First-principles data

Crystal  System  Theory  Result
water-solvated [Ta(C4H2O4)(OH)3(H2O)] complex  octahedral, singlet, ligand bound by 2 carboxyl O; ligand, in any protonation state: maleate  ωB97M-V/SMD//B3LYP-D4 with no outer waters  lowest Ta–O(carboxyl) Wiberg bond index 0.57; max WBI(Ta–O_carboxyl) 0.61; smallest Ta–O(hydroxide) Wiberg bond index (WBI) 0.96; maximum tantalum–hydroxide bond order (Wiberg) 0.99; WBI(Ta–OH₂) 0.29
water-solvated [TaO(C2H4NO2)2(OH)(H2O)] complex  distorted pentagonal bipyramidal, singlet, ligand bound by 2 amine N and 2 carboxyl O; ligand, in any protonation state: glycinate  ωB97M-V/SMD//B3LYP-D4 with no outer waters  lowest Ta–O(carboxyl) Wiberg bond index 0.48; max WBI(Ta–O_carboxyl) 0.50; Ta–N(amine) Wiberg bond index 0.41; WBI for the terminal Ta–oxo bond 1.76; WBI of the Ta–O(hydroxide) bond 0.75; WBI(Ta–OH₂) 0.23